- CsU2Pt4 in Immm: DFT (r2SCAN) ρ 13.53 g/cc, cohesion energy 5.43 eV/atom, density of states at the Fermi energy 0.749 per eV per atom
- molybdic oxide (MoO3) in Fdd2: DFT (r2SCAN) ρ 3.92 g/cc, ΔE vs. competing phases 76 meV per atom, cohesion energy 5.53 eV/atom; vs experiment: MoO3 (orthorhombic, Pnma): density = 4.71 g/cm³, cohesive energy = 2136 kJ/mol (atomization energy at 0 K)
- MgRhIr2O8 in Immm: DFT (r2SCAN) ρ 8.36 g/cc, ΔE vs. competing phases 14 meV per atom, cohesion energy 4.92 eV/atom, density of states at the Fermi energy 0.35 per eV per atom
- 2H-barium nickel trioxide: r²SCAN+U ρ 6.13 g/cc, ΔE vs. competing phases -69 meV per atom
- Sc4ZrC3SbHF in P63mc: DFT (r2SCAN) ρ 4.81 g/cc, cohesion energy 5.85 eV/atom, density of states at the Fermi energy 0.168 per eV per atom
- Cr4O5F2 in P-1: r²SCAN+U+rVV10 ρ 4.74 g/cc, ΔE vs. competing phases 80 meV per atom
- Pr2CuGe6 in C2/m: DFT (r2SCAN) ρ 6.96 g/cc, ΔE vs. competing phases -6 meV per atom, density of states at the Fermi energy 0.19 per eV per atom
- nickel thiogallate (NiGa2S4) in P-3m1: r²SCAN+rVV10 ρ 3.99 g/cc, ΔE vs. competing phases -21 meV per atom
- Li4Co5Ge3O16 in P2: r²SCAN+U ρ 5.11 g/cc, ΔE vs. competing phases 1 meV per atom
- Na2Hf3N4 in R-3m: DFT (r2SCAN) ρ 8.25 g/cc, cohesion energy 5.97 eV/atom, density of states at the Fermi energy 0.18 per eV per atom
- LiMg2Te2I in Cmc21: r²SCAN+rVV10 ρ 3.66 g/cc, ΔE vs. competing phases 25 meV per atom, cohesion energy 3.07 eV/atom
- NaMn4Ge2 in P4/nmm: DFT (r2SCAN) ρ 5.49 g/cc, ΔE vs. competing phases 2 meV per atom, cohesion energy 3.27 eV/atom, density of states at the Fermi energy 0.53 per eV per atom